DFT results

Task: estimate the DFT-r2SCAN result for rhombohedral CuSiAsTe [R3m, no. 160].
Answer: lowest zone-center optical phonon frequency (negative if imaginary) 55.04 1/cm

Task: estimate the DFT-PBEsol result for orthorhombic Na2PtS2 [Cmc21, no. 36].
Answer: computed smallest direct gap 1.591 eV

Task: estimate the WC result for orthorhombic CaS3 [Aea2, no. 41].
Answer: hole effective mass (harmonic mean over directions) 0.616 mₑ

Task: estimate the DFT-r2SCAN result for orthorhombic CaPdCoP2 [F222, no. 22].
Answer: magnetization M 0.3 μB per atom

Task: estimate the MACE-MPA-0+D3(BJ) (machine-learned potential) result for orthorhombic BeHg2O3 [Imm2, no. 44].
Answer: average volume per atom 13 A^3/atom

Q: What does MACE-MPA-0 (machine-learned potential) give for orthorhombic SrCu3Ag2 [Imm2, no. 44]?
A: The highest zone-center phonon frequency of the computed cell is 210.6 1/cm and the energy relative to the composition-weighted average of SrAg5 and SrCu5 in their F-43m forms is 63.87 meV per atom.

Task: estimate the DFT-r2SCAN result for AgCuCdSnSeS3 [P1] (-3% biaxial strain in the (010) plane).
Answer: length of lattice vector a 5.470 Å, b lattice parameter 5.849 Å, c 6.898 Å, crystal density 5.209 g/cm3, mean nearest-neighbour distance 2.387 Å and smallest first-neighbour distance of tin 2.430 Å

Task: estimate the DFT-HSE06 result for monoclinic NiCo4Pd [P2/m, no. 10].
Answer: DOS within ~0.2 eV of E_F 0.262 states/eV per atom, DOS spin polarization near E_F -21.39 % and maximum site-projected spin moment 2.336 Bohr magnetons